Simulation summary

CCSD(T)//ωB97X-D3(BJ) run on reaction ReO2H(g) + e⁻ → Re(O)H⁺(g) + O(g) + 2e⁻ (remark: not checked against measurements; a ground state's spin is unsure) finished: E_th (thermochemical, 0 K) = 15.25 eV
CCSD(T)//ωB97X-D3(BJ) run on gas-phase ion-pair dissociation e⁻ + TiOF → TiF⁺ + O⁻ + e⁻ (remark: not checked against measurements; some of this molecule's thresholds have a large triples correction) finished: E_th (thermochemical, 0 K) = 12.56 eV
B2GP-PLYP-D3(BJ)//ωB97X-D3(BJ) run on gas-phase ion-pair formation e⁻ + Mo(vinyl)F5 → Mo(vinyl)F4⁺ + F⁻ + e⁻ (remark: not checked against measurements) finished: E_th (thermochemical, 0 K) = 8.76 eV
ωB97M-V//ωB97X-D3(BJ) run on gas-phase dissociative electron attachment e⁻ + ZnMeEt → ZnMe + C2H5⁻ (remark: not checked against measurements) finished: E_th (thermochemical, 0 K) = 3.13 eV
B2GP-PLYP-D3(BJ)//ωB97X-D3(BJ) run on gas-phase dissociative ionization e⁻ + BMe2(O2CH) → BMe2⁺ + O2CH + 2 e⁻ (remark: not checked against measurements) finished: E_th (thermochemical, 0 K) = 11.73 eV
ωB97M-V//ωB97X-D3(BJ) run on the gas-phase dissociative ionization e⁻ + Ru(CO)4(NMe3) → Ru(CO)4⁺ + NMe3 + 2 e⁻ (remark: not checked against measurements; far from the other functionals) finished: E_th (thermochemical, 0 K) = 8.19 eV
CCSD(T)//ωB97X-D3(BJ) run on gas-phase dissociative ionization e⁻ + W(OMe)2 → W(OMe) + OCH3⁺ (rearranged) + 2 e⁻ (remark: not checked against measurements; a ground state's spin is unsure) finished: E_th (thermochemical, 0 K) = 12.34 eV
PBE0-D3(BJ)//ωB97X-D3(BJ) run on the gas-phase dissociative ionization e⁻ + InMeI → InMe⁺ + I + 2 e⁻ (remark: not checked against measurements) finished: E_th (thermochemical, 0 K) = 9.08 eV
ωB97M-V//ωB97X-D3(BJ) run on e + InF3(pyridine) → InF2(pyridine) + F⁻ (dissociative attachment, gas phase), py: pyridine (remark: not checked against measurements) finished: E_th (thermochemical, 0 K) = 1.49 eV
B2GP-PLYP-D3(BJ)//ωB97X-D3(BJ) run on gas-phase dissociative ionization e⁻ + InH2(SMe) → InH2⁺ + SMe + 2 e⁻ (remark: not checked against measurements) finished: E_th (thermochemical, 0 K) = 9.77 eV
PBE0-D3(BJ)//ωB97X-D3(BJ) run on gas-phase ion-pair dissociation e⁻ + GeF2Cl2 → GeFCl2⁺ + F⁻ + e⁻ (remark: not checked against measurements) finished: E_th (thermochemical, 0 K) = 10.68 eV
B2GP-PLYP-D3(BJ)//ωB97X-D3(BJ) run on the gas-phase dissociative ionization e⁻ + Ga(OMe)3 → Ga(OMe)2 + OCH3⁺ (rearranged) + 2 e⁻ (remark: not checked against measurements) finished: E_th (thermochemical, 0 K) = 10.93 eV
CCSD(T)//ωB97X-D3(BJ) run on gas-phase dissociative electron attachment e⁻ + ZnCl(OiPr) → ZnCl + OiPr⁻ (remark: not checked against measurements) finished: E_th (thermochemical, 0 K) = 2.05 eV
r2SCAN-D4//ωB97X-D3(BJ) run on EI fragmentation SnH(NH2)3 + e⁻ → [NH2]⁺ + SnH(NH2)2 + 2e⁻ (gas phase) (remark: not checked against measurements) finished: E_th (thermochemical, 0 K) = 13.93 eV
B2GP-PLYP-D3(BJ)//ωB97X-D3(BJ) run on gas-phase ion-pair dissociation e⁻ + HfHCl3 → HfCl3⁺ + H⁻ + e⁻ (remark: not checked against measurements) finished: E_th (thermochemical, 0 K) = 10.44 eV
r2SCAN-D4//ωB97X-D3(BJ) run on gas-phase electron-impact dissociative ionization TiBr + e⁻ → Br⁺ + Ti + 2e⁻ (remark: not checked against measurements; includes a large, rough spin-orbit shift; a ground state's spin is unsure) finished: E_th (thermochemical, 0 K) = 16.35 eV